| crystal | space group | case | theory | mean atomic volume [Å3/atom] |
|---|---|---|---|---|
| HgPd2Ag | Fm-3m | - | OFR2 | 16 |
| Ga3SbAs2 | I-4m2 | - | PBEsol+D3 | 25 |
| MoCo2Ti | I4/mmm | - | DFT (r2SCAN) | 13 |
| PdNiSn4 | P4/mmm | +1.5% strain applied along the [001] axis | BLYP | 24 |
| TaWRh4Ni2 | C2 | - | DFT (r2SCAN) | 14 |
| Co5Al4 | I4/mmm | - | MEAM (force field) | 13 |
| HfSnS2Se2 | P-3m1 | - | rev-vdW-DF2 | 24 |
| Hf2RhCu3Al2 | P3m1 | - | DFT (PBEsol) | 15 |
| RbCdInI4Br2 | C2 | (001) biaxial strain, ε = -0.75% | DFT (r2SCAN) | 42 |
| SrMg6Zn4 | P-6m2 | - | vdW-DF-C09 | 21 |
| V3NbFe2 | P4/mmm | - | SevenNet-l3i5 (machine-learned potential) | 13 |
| Ga4AlN2P3 | R3m | - | DFT (r2SCAN) | 16 |